Q: What does r²SCAN give for an O atom (bonded to 2 In and 1 Ga; to 2 In and 2 Ga without the defect; 2.69 Å from the defect) at an O vacancy holding one H (charge -1; as H on metal; the missing O was bonded to 1 In, 1 Ga and 1 Zn; nearest metals Zn at 1.9 Å, Ga at 1.9 Å, In at 2.2 Å, Ga at 3.2 Å and In at 3.7 Å) in amorphous In-Ga-Zn oxide (In:Ga:Zn = 3:2:1) (remark: such values missed their lab check; a learned potential made the glass; metals trap two of the electrons, and in HSE06 such forms are almost never as stable as charge +1)?
A: The C_Q(¹⁷O) is -3.70 MHz and the EFG asymmetry parameter η is 0.65.

Task: estimate the transition-state theory on HSE06-D3(BJ)//r²SCAN+rVV10 with a ωB97M-V cluster correction result for the etch step (*O)2SiF2 + HF(g) + H2O(g) → (*O)SiF3 + *OH + H2O(g) (HF breaking the Si-O back bond, with H2O as the proton's relay) on F-terminated α-quartz SiO2(0001) (9.7 F/nm²) (simulation cell of 1.44 nm²) (remark: r2SCAN+rVV10 missed its lab check on barriers; a barrierless path may exist; the saddle may be that of another motion).
Answer: log₁₀ of the surface reaction rate constant k (s⁻¹) from the adsorbed state at 25 °C -4.0, log₁₀ of the surface reaction rate constant k (s⁻¹) from the adsorbed state at 250 °C 2.1 and log₁₀ of the surface reaction rate constant k (s⁻¹) from the adsorbed state at 600 °C 5.3

Task: estimate the ωB97M-V//ωB97X-D3(BJ) result for gaseous MoO2H(iPr-amd) (name: (N,N'-diisopropylacetamidinato)hydridodioxomolybdenum).
Answer: N 2p contribution to the hole orbital after ionisation without geometry relaxation 81 %, C 2p contribution to the hole orbital after ionisation without geometry relaxation 9 % and hole-orbital RMS radius (vertical ionisation) 1.9 Å

Q: What does r²SCAN give for an O atom (bonded to 3 In; 3.22 Å from the defect) at an O vacancy holding two H (charge +2; as one H on metal and a hydroxyl; the missing O was bonded to 2 In and 1 Zn; nearest metals Zn at 1.8 Å, In at 2.2 Å, In at 2.5 Å, In at 3.4 Å and In at 3.4 Å) in a-InZnO (In:Zn = 5:1) (remark: such values missed their lab check; a learned potential made the glass)?
A: The C_Q(¹⁷O) is 5.38 MHz and the EFG asymmetry parameter η is 0.20.

Q: What does r²SCAN with HSE06 band edges give for a boron-for-oxygen substitution in sinoite (disilicon dinitride oxide) (remark: an unsure finite-size correction; the host's gap may be too narrow)?
A: The triple acceptor level (2−/3−) above E_v is 6.15 eV and the triple acceptor level (2−/3−) below E_c is 0.46 eV.

Task: estimate the PBEsol ΔSCF on r²SCAN+rVV10 geometries result for an O atom (bonded to C, and to Zr of the surface) of intact adsorbed EtCOOH on bare monoclinic ZrO2(-111) (coverage 0.75 per nm²) (remark: its lab check passed, but had no case like this; at best metastable, as a reacted form is lower; a bond of the surface opens).
Answer: binding energy E_b of the oxygen 1s level with respect to the vacuum level of the surface without adsorbates (calibrated to one measured line) 536.28 eV and ΔBE(O 1s) vs. the substrate peak 0.94 eV

Q: What does HSE06 ΔSCF on r²SCAN geometries give for the vacancy-silicon pair (v_B–Si_B) in hexagonal boron nitride (at the measured lattice, charge -2, atom: N with 2 B at 1.42 to 1.59 Å and 1 Si at 1.64 Å, part of the defect) (remark: such values missed their lab check)?
A: The change in nitrogen 1s binding energy from its perfect-crystal value is -2.75 eV.

Q: What does r²SCAN give for an O atom (bonded to 1 Ga and 3 Zn; 3.37 Å from the defect) at an O vacancy (charge 0; the missing O was bonded to 2 Ga and 1 Zn; nearest metals Zn at 1.5 Å, Ga at 1.9 Å, Ga at 2.4 Å, Zn at 3.2 Å and Zn at 3.4 Å) in a-GaZnO (Ga:Zn = 1:2) (remark: such values missed their lab check; a learned potential made the glass)?
A: The C_Q(¹⁷O) is 1.95 MHz and the EFG asymmetry parameter η is 0.44.

Task: estimate the binary-encounter-Bethe (BEB) theory on G0W0 levels//ωB97X-D3(BJ) result for gaseous TaCl2(OH) (name: dichloro(hydroxo)tantalum) (remark: not checked against measurements; a ground state's spin is unsure; spin-contaminated).
Answer: maximum total electron-impact ionization cross section 14.3 Å² and electron energy at which the ionization cross section peaks 68 eV

Task: estimate the r²SCAN-D4//ωB97X-D3(BJ) result for the gas-phase ion-pair formation e⁻ + SiBr(NMe2) → SiBr⁻ + NMe2⁺ (rearranged) + e⁻ (remark: not checked against measurements).
Answer: thermochemical reaction threshold ΔE(0 K) 8.27 eV

Q: What does DD-r²SCAN give for a nitrogen-for-oxygen substitution in periclase (magnesium monoxide) (μ_tot(q = +1) = 2 μB, μ_tot(q = 0) = 1 μB) (remark: such values missed their lab check)?
A: The energy released on relaxing charge state +1 from the equilibrium geometry of charge state 0 to its own is 1.28 eV, the dimensionless Huang–Rhys coupling constant S for the defect relaxing in charge state +1 from its charge 0 geometry is 19, the effective phonon energy at charge +1, +1/0 configuration coordinate is 59 meV, the energy released on relaxing charge state 0 from the equilibrium geometry of charge state +1 to its own is 1.38 eV, the dimensionless Huang–Rhys coupling constant S for the defect relaxing in charge state 0 from its charge +1 geometry is 20 and the effective phonon energy at charge 0, +1/0 configuration coordinate is 62 meV.

Task: estimate the HSE06 on r²SCAN geometries result for an In atom (bonded to 5 O; 2.59 Å from the defect) at interstitial H (charge -1; as a hydroxyl; nearest metals Zn at 2.5 Å, In at 2.6 Å, In at 2.8 Å, Zn at 2.8 Å and In at 3.5 Å) in a-InZnO (In:Zn = 1:1) (remark: such values missed their lab check, which had only other elements; a learned potential made the glass; it may ionize in a larger cell; metals trap two of the electrons, and in HSE06 such forms are almost never as stable as charge +1; includes a lasting rearrangement of the glass; the sign means little, as η is near 1).
Answer: nuclear quadrupole interaction constant C_Q(¹¹⁵In) 214 MHz

Task: estimate the ωB97M-V/SMD//B3LYP-D4 with no outer waters result for aqueous [WO3(C6H5O)(OH)]²⁻ (distorted trigonal bipyramidal, singlet, ligand bound by 1 phenolic O; ligand, in any protonation state: phenolate).
Answer: IAO charge on W 2.02 e, intrinsic atomic orbital charge on the phenolate ligand -0.72 e, avg. O(oxo) IAO charge -0.91 e, sum of IAO atomic charges over the OH ligand -0.55 e and intrinsic atomic orbital (IAO) charge of the most positive hydrogen 0.382 e

Task: estimate the r²SCAN on HSE06 geometries result for La on Hf's site next to Zr on Hf's site in HfO2 [Pca21] (charge 0, spin 1/2, about C1 symmetry, nucleus: O with 3 Hf at 2.11 to 2.24 Å and 1 La at 2.43 Å, 4.66 Å from the atom with the most spin) (remark: a lower, rearranged state exists; the electron may be partly the host's own; in a test radical the isotropic part was over 25% off the all-electron value).
Answer: a_iso(¹⁷O) -5.14 MHz and ¹⁷O dipolar hyperfine coupling T (A∥ = a_iso + 2T) -4.51 MHz

Q: What does HSE06 on r²SCAN+rVV10 geometries give for a bilayer of α-In2Se3-type In2Te3 (fourfold side down) on α-In2Se3-type In2Te3 (fourfold side up) in AcBbA CbBaC stacking (stacking sequence read from the bottom up, capital letters denote anions) (remark: not checked against measurements)?
A: The calculated bandgap energy is 1.1 eV.

Q: What does RPBE//rev-vdW-DF2 give for the reaction Ru(C2H5)Cp(CO)2* → RuCp(CO)2* + C2H5* on Ru(10-15) precovered with 1.8 (Cp) per nm² (in-plane cell area 1.69 nm²) (remark: the barrier may be far too high, as the path may not begin at the reactant's lowest pose)?
A: The activation barrier relative to the adsorbed reactant is 1.20 eV and the E_TS − E(gas-phase reactant) is 0.66 eV.

Task: estimate the HSE06 on r²SCAN+rVV10 geometries result for polar orthorhombic (Pca21) HfO2 with Sr on 6.25% of the cation sites and compensating vacancies on 3.12% of the O sites (clamped to the polar phase's (001) plane at +2% biaxial strain, in its own lowest orientation, one quasi-random Hf30Sr2O62 cell) (remark: not checked against measurements).
Answer: calculated bandgap energy (counting any defect levels) 5.2 eV

Task: estimate the RPBE ΔSCF on r²SCAN+rVV10 geometries result for an O atom (bonded to Ru, and to Pd of the surface; one of 3 alike) of intact adsorbed RuO4 on bare Pd(111) surface (at a coverage of 0.95/nm²) (remark: its lab check passed, but had no case like this).
Answer: O 1s BE (vs. E_F, one-point calibration to experiment) 529.66 eV

Task: estimate the harmonic transition-state theory on optB88-vdW//rev-vdW-DF2 result for the reaction Co(CH2CHCH2)(CO)3* → Co(CH2CHCH)(CO)3* + H* on Co/Si-terminated CoSi(100) precovered with 15.4 H per nm² (in-plane cell area 1.56 nm²) (remark: the same calculation in rev-vdW-DF2 missed its lab check on clean surfaces' barriers; an adsorbed state may be short-lived; may be too fast, as any rise to the separated fragments isn't counted).
Answer: log10 k_f(200 °C) in s⁻¹ 5.8, log10 k_f(300 °C) in s⁻¹ 7.1 and log10 k_f(400 °C) in s⁻¹ 8.1

Task: estimate the r²SCAN molecular dynamics result for the recoil ejection of H from the surface of hydroxylated anatase TiO2(001), with 4.7 terminal OH per nm² (PKA: outermost H with 1 H–O bond to the surface, E_PKA = 5.955 eV, direction: outward normal, cell: 1.28 nm², temperature: 0 K, one trajectory).
Answer: ΔPE at 1.71 fs 2.14 eV, ΔPE at 4.1 fs 4.28 eV, ΔPE at 8.46 fs 5.13 eV and ΔPE at 15.19 fs 5.33 eV

Task: estimate the PBEsol on HSE06 geometries result for a cadmium-for-silicon substitution in 4H-carborundum (4H polytype, charge -1, spin 1/2, on the hexagonal site of Si, about C1 symmetry, nucleus: Si with 4 C at 1.84 to 1.89 Å, 1.84 Å from the atom with the most spin, mean of 2 alike).
Answer: net spin within the atom's Voronoi cell 0.006 electrons

Task: estimate the r²SCAN result for an In atom (with a share of the trapped electrons; neighbours O at 2.08, 2.16, 2.24 and 2.35 Å; nearest metal Ga at 2.70 Å; 2.13 Å from the defect) at an O vacancy with one H 3.8 Å away (charge -1; as H on metal; the missing O was bonded to 3 Ga; the metals nearest to the vacant site are Ga at 1.4 Å, In at 2.1 Å, Zn at 2.4 Å, Ga at 3.3 Å and Ga at 3.4 Å) in amorphous phase of In-Ga-Zn-O with 1:3:2 cation stoichiometry (remark: a learned potential made the glass; metals trap two of the electrons, and in HSE06 such forms are almost never as stable as charge +1).
Answer: s-electron gain inside the atomic sphere vs. the same atom with no defect 0.13

Q: What does r²SCAN ΔSCF on r²SCAN+rVV10 geometries give for a surface O atom (bonded to 2 Zn, and to Al of the adsorbate; 0.2 Å above the adsorbate-free surface's top heavy atom) beside the adsorbed product of the step O-H* + AlMe2(OiPr) → O-AlMe(OiPr)* + CH4 on hydroxylated wurtzite ZnO(0001) with a bridging OH density of 5.6 × 10¹⁴ cm⁻² (at a coverage of 0.92/nm²) (remark: its lab check passed, but had no case like this; the slab has an unscreened polarization field; the slab's own field lowers the top's lines by roughly 0.2 eV against the substrate's; the product may have lower forms)?
A: The binding energy E_b of the oxygen 1s level with respect to the vacuum level of the surface without adsorbates (calibrated to one measured line) is 532.40 eV, the ΔBE(O 1s) vs. the substrate peak is -0.87 eV and the initial-state term of ΔE_B(O 1s) relative to the substrate line is -1.26 eV.

Q: What does LAK on r²SCAN geometries give for an O atom (bonded to 2 In and 2 Zn; 2.64 Å from the defect) at interstitial H (charge -1; as H on metal; nearest metals Zn at 1.8 Å, In at 1.9 Å, Zn at 2.3 Å, Zn at 2.9 Å and In at 3.5 Å) in a-InZnO (In:Zn = 2:1) (remark: such values missed their lab check; a learned potential made the glass; usually not the lowest form at this charge)?
A: The C_Q(¹⁷O) is 1.40 MHz.

Q: What does harmonic transition-state theory on r²SCAN+rVV10//rev-vdW-DF2 give for BH2OC(CH3)(CHC(CH3)(O))* → acac* + BH2* on Ir(100) (acac: acetylacetonate) (remark: the same calculation in rev-vdW-DF2 missed its lab check on barriers; a bond is so stretched that an adsorbate may be little more than its pieces; a lower, chelated state may have been missed; the barrier may be far too high, as the path may not begin at the reactant's lowest pose; a reactant or product has no intact minimum; further bonds break past the saddle)?
A: The log10 k_f(200 °C) in s⁻¹ is -0.7, the log10 k_f(300 °C) in s⁻¹ is 1.8 and the log10 k_f(400 °C) in s⁻¹ is 3.5.

Task: estimate the HSE06 on r²SCAN geometries result for an O atom (bonded to 2 In and 1 Ga; 3.41 Å from the defect) at an O vacancy (charge +2; the missing O was bonded to 2 In, 1 Ga and 1 Zn; nearest metals In at 2.1 Å, Zn at 2.3 Å, Ga at 2.5 Å, In at 2.7 Å and In at 3.4 Å) in amorphous phase of In-Ga-Zn-O with 4:2:3 cation stoichiometry (remark: such values missed their lab check; a learned potential made the glass).
Answer: C_Q(¹⁷O) 3.69 MHz

Q: What does a mean-field microkinetic model on RPBE//rev-vdW-DF2 (worse than guessing on published processes) give for thermal ALD of TiN on N/Ti-terminated TiN(100) from Ti(N(CH3)2)3Cp, then N2H4 (doses: 10 Pa for 2 s then 100 Pa for 10 s, with 5 s purges) (remark: this model missed its lab check; the model lacks some of a nitride's states, so a lack of growth may be false; growth from the precursor alone may be false; the model has no sink for the precursor's carbon, so any that stays limits growth; no growth of TiN; that may be false, as this functional puts deposition too far uphill)?
A: The net per-cycle N growth at 400 °C is 0.00 atoms/nm² and the net per-cycle Ti growth at 400 °C is 0.00 atoms/nm².

Task: estimate the HSE result for a near-interface P vacancy, Al2O3 on In-terminated (001) InP (1.9 Å into the InP from interface 2, the lower cation-terminated (001) face of InP against Al2O3, at a site bonded to 4 In) (remark: one site in one model).
Answer: total spin magnetisation in charge state -1 0.00 μB and d_min(In–In) across the vacancy, q = -1 3.01 Å

Q: What does rev-vdW-DF2 give for the reaction Al(CH3CH(CH2)CH3)3* → Al(CH3CH(CH2)CH3)2* + CH3CH(CH2)CH3* on Al/Ni-terminated NiAl(110) precovered with 1.2 acac per nm² (1.64 nm² cell, acac: acetylacetonate) (remark: this method missed its lab check on clean surfaces' barriers; the saddle has no imaginary mode on a rigid slab)?
A: The activation barrier relative to the adsorbed reactant is 0.23 eV and the E_TS − E(gas-phase reactant) is -1.08 eV.

Q: What does PBEsol on HSE06 geometries give for a Ga dangling bond (backed by three N) with Ge in place of the Ga (charge +2; 1.3 Å into the GaN from the interface at the Ga face (0001) of GaN; nearest its centre are Ge at 0.0 Å, N at 1.8 Å and N at 1.8 Å) in a stack of Al2SiO5-on-GaN heterostructure with (0001) substrate orientation (remark: atoms' shifts narrowly missed their lab check; one small model of the interface)?
A: The initial-state Ga 2p core-level shift (CLS) in binding energy due to the defect for a single atom at 3.0 Å from its centre (highest in value of 3 inequivalent sites there) is 1.25 eV, the defect-induced Ga 2p core-level binding energy shift (initial-state approximation, mean of 3 atoms at 3.2 Å from the defect centre) is 0.95 eV, the defect-induced Ga 2p core-level binding energy shift (initial-state approximation, mean of 3 atoms at 3.3 Å from the defect centre) is 0.91 eV, the initial-state O 1s binding energy shift due to the defect, for a single atom 3.4 Å from the defect centre is 1.06 eV and the defect-induced N 1s core-level binding energy shift (initial-state approximation, mean of 2 atoms at 3.7 Å from the defect centre) is 0.76 eV.

Q: What does r²SCAN on HSE06 geometries give for substitutional iron in diamond (carbon) (charge -1, spin 1/2, about C3v symmetry, nucleus: C with 3 C at 1.49 Å and 1 Fe at 1.75 Å, 1.75 Å from the atom with the most spin) (remark: in a test radical the isotropic part was over 25% off the all-electron value)?
A: The carbon-13 contact hyperfine coupling is 7.36 MHz and the dipolar part of the ¹³C hyperfine interaction, (A∥ − A_iso)/2 is 20.7 MHz.

Q: What does r²SCAN on HSE06 geometries give for the hydrogen-hafnium pair (H_i–Hf_Al) in w-aluminium nitride (charge +1, spin 1/2, about Cs symmetry, nucleus: N with 4 Al at 1.90 to 1.92 Å and 1 H at 2.05 Å, 2.05 Å from the atom with the most spin, mean of 2 alike) (remark: this charge is never the stable one)?
A: The C_Q(¹⁴N) is 0.40 MHz and the net spin within the atom's Voronoi cell is 0.086 electrons.